Simulation summary

compound & space group & system & theory & remark & result \\
\hline
Ag$_{2}$HgGeSeTe$_{3}$ & P1 & - & PBEsol & doubtful: a label or description may not fit the structure that was computed & calculated bandgap energy 0.00 eV \\
RbPbBi & P6$_{3}$mc & in the RbSnBi lattice & SevenNet-0 (machine-learned potential) & - & C$_{44}$ 6.38 GPa; Poisson's ratio (Voigt–Reuss–Hill average) 0.330; longitudinal wave speed c$_{L}$ in a polycrystal 1.794 km/s; S-wave velocity of the polycrystalline material 0.904 km/s; Debye temperature (elastic) 85.82 K \\
CeSn & I41/amd & - & PBEsol & - & lowest optical-branch frequency at the BZ center (negative for an imaginary mode) 52.60 1/cm \\
NaSnPO5 & C2/c & - & HSE06 & - & ⟨d⟩ from the Sn site to its 6 NNs 2.058 angstrom \\
TaMoN & P4/nmm & - & HSE12 & - & calculated bandgap energy 0.00 eV \\
NaBaHgBi & F-43m & +1.5% (111) biaxial strain & WC & - & calculated minimum direct band gap 0.682 eV \\
FeCo$_{3}$Si$_{2}$ & C2/m & C2/m configuration, 41% heteroatomic pairs & PBEsol & - & magnetic moment 0.40 μB per atom \\
Mo$_{6}$SnGa & P4/mmm & - & PBEsol & - & average volume per atom 15.7 Å3/atom \\